4H-SiC in P63mc, Ti on Si's site next to interstitial N, 4H polytype, charge 0, spin 1/2, on the quasi-cubic site of Si, about Cs symmetry, nucleus: Si with 4 C at 1.85 to 1.90 Å, 4.14 Å from the atom with the most spin, mean of 2 alike
functional: DFT-HSE06
remark: the isotropic part lacks core polarization
principal ²⁹Si hyperfine value (smallest in size): -7.59 MHz
principal ²⁹Si hyperfine value (middle in size): -7.76 MHz
principal ²⁹Si hyperfine value (largest in size): -12.2 MHz